At the r²SCAN level, an O atom (bonded to 1 In and 2 Ga at 1.85 to 2.12 Å) in a-InGaZnO4 (low density, 4.75 g/cc) (no defects, quench #4) (remark: such values missed their lab check; a learned potential made the glass) shows a ¹⁷O quadrupole coupling C_Q (eQV_zz/h) of 5.50 MHz and an electric field gradient asymmetry parameter of 0.45.